Compound; Space group; Theory; Result
AuBiSb; C2; r²SCAN+rVV10; "absorption of a small sphere in water (400 to 700 nm) 13 μm²/μm³; absorption of a small sphere in water (700 to 1350 nm) 3.2 μm²/μm³"
ScCo2In; Pmma; r²SCAN; "mean Bader basin volume (Sc) 12.0 Å³; mean Bader basin volume (Co) 14.2 Å³; mean Bader basin volume (In) 25.9 Å³"